Calculated properties

Within TPSS, a sheet of Ge2Bi2Se5 (+0.5% biaxial strain in its plane) is found to have a harmonic mean of the directional hole effective masses of 0.955 mₑ, a strain energy per atom of 0.347 meV atom⁻¹ and a mean normal membrane stress (tension positive) of 0.695 N/m.
Within HSE06+D3(BJ), C18H10Cl2O2S2 (space group P-1) (remark: doubtful) is found to have a harmonic mean of the directional hole effective masses of 5.923 mₑ.
B3Al5As3P5 (space group R3m, no. 160) was studied in r²SCAN, where its harmonic mean of the directional hole effective masses equals 0.385 mₑ.
ordered W0.75Mo0.25O3 (space group I4mm, no. 107) (-1% biaxial strain in the (110) plane) was studied in r²SCAN (remark: doubtful), where its harmonic mean of the directional hole effective masses equals 1.609 mₑ.
Within vdW-DF, Hg4Mg2Se5S (space group P1, no. 1) is found to have a harmonic mean of the directional hole effective masses of 0.119 mₑ.
WCl6 (space group R-3) (+2.25% shear strain between [1-100] and [11-20]) was studied in r2SCAN+D3(BJ) (remark: doubtful), where its harmonic mean of the directional hole effective masses equals 2.967 mₑ.
Within LDA, AgCuGa2O4 (space group P-6m2, no. 187) (remark: doubtful) is found to have a harmonic mean of the directional hole effective masses of 5.411 mₑ.
C4H8N10O8 (space group P-1, no. 2) (-1.6% biaxial strain in the (010) plane) was studied in r2SCAN+rVV10 (remark: doubtful), where its harmonic mean of the directional hole effective masses equals 4.905 mₑ.
ZnCsP (space group P-6m2, no. 187) (-2.4% uniaxial strain along [1-100], other dimensions held) was studied in GGA-PBEsol, where its harmonic mean of the directional hole effective masses equals 0.259 mₑ, its strain energy per atom equals 5.332 meV atom⁻¹ and its uniaxial stress σ (positive in tension) equals -2.548 GPa.
Within LDA, Ra2SH2 (space group I4/mmm, no. 139) (remark: doubtful) is found to have a harmonic mean of the directional hole effective masses of 1.517 mₑ.
InGa5Te3Se3 (space group Cm) was studied in HLE17, where its harmonic mean of the directional hole effective masses equals 0.507 mₑ.
Within r²SCAN, GaAlLi2K4P4 (space group I222, no. 23) is found to have a harmonic mean of the directional hole effective masses of 1.975 mₑ.
Within r²SCAN, ZnPbSSe (space group P63mc, no. 186) (remark: doubtful) is found to have a harmonic mean of the directional hole effective masses of 0.626 mₑ.
Within r2SCAN+SOC, RaMgSbH (space group P3m1) is found to have a harmonic mean of the directional hole effective masses of 0.454 mₑ.
Within LDA, ScSn2TaO6 (space group Fm-3m) is found to have a harmonic mean of the directional hole effective masses of 0.362 mₑ.
HfHgN2 (space group P3m1, no. 156) was studied in r²SCAN, where its harmonic mean of the directional hole effective masses equals 0.276 mₑ.